Simulation summary

compound & space group & case & theory & remark & result \\
\hline
Fe$_{5}$Co$_{4}$(110) slab & I4/mmm & - & RPBE & - & E$_{ads}$(C) from RPBE 1.571 eV; ΔE_CH$_{3}$* (RPBE) 0.65 eV; E$_{ads}$(C) − E$_{ads}$(CH$_{3}$) (RPBE) 0.92 eV \\
Ti$_{3}$SnN$_{2}$(0001) slab & P6$_{3}$/mmc & - & r2SCAN meta-GGA & - & surface energy σ 1.47 J/m2 \\
Cu2CdSiTe3S & Cm & (010) surface & RPBE & relaxed again to a volume 8% larger than its try's & E$_{ads}$(H) from RPBE 0.62 eV \\
Sc$_{10}$Se$_{19}$ & P4$_{2}$/n & - & r2SCAN+rVV10 & - & shear modulus 43 GPa; E 111 GPa \\
Sc$_{7}$Ag$_{2}$Te$_{2}$ & Imm2 & - & r2SCAN+rVV10 & - & largest atom-resolved magnetic moment 0.27 Bohr magnetons; saturation magnetization 0.11 T; modulus of the electron spin polarization P(E$_{F}$) 15 %; energy gain of the FM state over the most stable alternative spin configuration 9 meV per magnetic atom \\
Mg$_{3}$NiRh$_{2}$ & Cmmm & - & r2SCAN meta-GGA & −2.46 eV and −2.58 eV on other faces & ΔE$_{ads}$(CO) at the r²SCAN level -2.372 eV \\
KClO2 & Cmcm & - & r2SCAN meta-GGA & - & volumetric mass density 2.48 g/cm³; energy relative to competing phases 362 meV/atom; E$_{coh}$ 2.73 eV per atom \\
CaIr2GaGe & P4/nmm & - & r2SCAN meta-GGA & - & volumetric mass density 10.51 g/cm³; energy relative to competing phases -34 meV/atom; E$_{coh}$ 5.34 eV per atom; density of states at the Fermi energy 0.35 per eV per atom \\
KCaI$_{3}$(130) slab & Cmcm & - & r2SCAN meta-GGA & - & surface energy σ 0.17 J/m2 \\
wurtzite ZnO & - & interstitial F (F$_\text{i}$) & r2SCAN, against HSE06's band edges & - & E$_{A}$ − E$_{V}$ 0.90 eV; depth of the defect's deepest level from the nearer band edge 0.90 eV \\
Nb$_{3}$Ir$_{5}$ & Amm2 & - & r2SCAN meta-GGA & - & weighted surface energy of the Wulff shape 2.64 J/m2; Wulff shape flatness 1.02; elongation of the equilibrium morphology 1.01; ECS sphericity 0.95; formation energy at a particle size of 5 nm -0.264 eV per atom \\
Cr$_{3}$Ge & Pm$\bar{3}$n & - & r2SCAN meta-GGA & - & shear modulus 105 GPa; E 212 GPa \\